C interstitial near the nitrided SiO<sub>2</sub>/4H-SiC interface on the polar faces (5.4 Å into the 4H-SiC from interface 2, the C face, (000-1), of 4H-SiC against nitrided SiO2, bonded to 1 C + 2 Si at charge +2, bonded to 4 Si at charge -2) was studied in HISS (remark: one site in one model; the defect moves or rebonds away from this site; its depth differs with its charge; the same calculation in HSE06 missed its lab check), where its trap energy E<sub>T</sub> − E<sub>V</sub> for the -1/-2 transition, with E<sub>V</sub> of 4H-SiC equals 3.42 eV.